Computed values

Formula; Case; Functional; Remark; Mean initial-state ΔEB(O 1s) relative to the same atoms with no defect [eV]
amorphous InGaZnO₄ (a-InGaZnO₄); "18 non-hydroxyl O atoms (those within 4 Å of the defect) at an O vacancy holding two H (charge +2; as one H on metal and a hydroxyl; the missing O was bonded to 3 In and 1 Ga; nearest metals In at 2.1 Å, In at 2.2 Å, Ga at 2.3 Å, In at 2.4 Å and Ga at 3.4 Å)"; r²SCAN; "not checked against measurements; a learned potential made the glass; without the cell's charged background, about 0.2 eV higher per unit of positive charge"; 0.07